* Y3Sc3C2 (C2/m), C2/m order with 50% unlike pairs: rev-vdW-DF2 DOS within ~0.2 eV of EF 1.220 states/eV per atom
* Ge2Ni (C2/m, monoclinic), +3% uniaxial deformation along [100]: r2SCAN+rVV10 DOS within ~0.2 eV of EF 0.329 states/eV per atom